{"compound": "intermetallic MnCo₂In", "space_group": "Fm-3m", "method": "r2SCAN meta-GGA", "remark": "doubtful: the cells may be in different spin or electronic states, so their differences needn't come from the stated change", "average volume per atom [Å3/atom]": 13.5}
{"compound": "strontium cobalt fluoride SrCoF₆", "space_group": "R-3m", "method": "r2SCAN meta-GGA", "formation energy [eV per atom]": -2.77}
{"compound": "B₃GaN₂Sb₂", "space_group": "Imm2", "method": "HSE06+D3(BJ)", "computed bandgap [eV]": 0.00}
{"compound": "intermetallic MgSn₃", "space_group": "Pm-3m", "method": "GGA-PBEsol", "bulk modulus B0 [GPa]": 54}